DFT results

Crystal	Symmetry	Case	Method	Atomic volume [Å3/atom]
Y3PdAg2	#123	under an applied pressure of 1 GPa	LDA	21
YTlGeBr6	#149	-	r²SCAN+SOC	36
YInSTe	R3m	-	N12-SX	31
IrRu	Pmma	-	LDA	13
Ag2CuAsSe4	#82	-	GAM	27
LaPtN	#131	-	BEEF-vdW	19
Mn2GaC	#12	-	PET-OMat-S (machine-learned potential)	11
Sr2As2O2S3	#12	-	r2SCAN	20